{"formula": "MgNb2Se4", "sg": "C2/m, monoclinic", "xc": "DFT (r2SCAN)", "elastic constant (C46) [GPa]": -4.1}
{"formula": "GdCr4Al8", "sg": "I4/mmm", "xc": "DFT (r2SCAN)", "elastic constant (C11) [GPa]": 232, "elastic constant (C12) [GPa]": 28.4, "elastic constant (C13) [GPa]": 40.7, "elastic constant (C33) [GPa]": 187, "elastic constant (C44) [GPa]": 88.4, "elastic constant (C66) [GPa]": 74.3}
{"formula": "KNaSe", "sg": "Pnma, orthorhombic", "xc": "r²SCAN+rVV10", "elastic constant (C44) [GPa]": 20.2, "elastic constant (C55) [GPa]": 14.7, "elastic constant (C66) [GPa]": 17.6}
{"formula": "Y4MgCr3O12", "sg": "P-1", "xc": "r²SCAN+U", "elastic constant (C11) [GPa]": 307, "elastic constant (C12) [GPa]": 146, "elastic constant (C13) [GPa]": 119, "elastic constant (C22) [GPa]": 317, "elastic constant (C23) [GPa]": 126, "elastic constant (C33) [GPa]": 325}
{"formula": "CoGa3Sm8", "sg": "P6_3mc, hexagonal", "xc": "DFT (r2SCAN)", "elastic constant (C11) [GPa]": 82.1, "elastic constant (C12) [GPa]": 48.8, "elastic constant (C13) [GPa]": 38.9, "elastic constant (C33) [GPa]": 57.4, "elastic constant (C44) [GPa]": 37.0}
{"formula": "AlDyO3", "sg": "Pnma, orthorhombic", "xc": "DFT (r2SCAN)", "elastic constant (C44) [GPa]": 149, "elastic constant (C55) [GPa]": 108, "elastic constant (C66) [GPa]": 173}
{"formula": "C5H5Ag2Cl2NS", "sg": "P21/c", "xc": "r²SCAN+rVV10", "elastic constant (C46) [GPa]": 1.1}
{"formula": "LaZnB5O10", "sg": "P21/c", "xc": "DFT (r2SCAN)", "elastic constant (C11) [GPa]": 226, "elastic constant (C12) [GPa]": 109, "elastic constant (C13) [GPa]": 137, "elastic constant (C22) [GPa]": 263, "elastic constant (C23) [GPa]": 122, "elastic constant (C33) [GPa]": 238}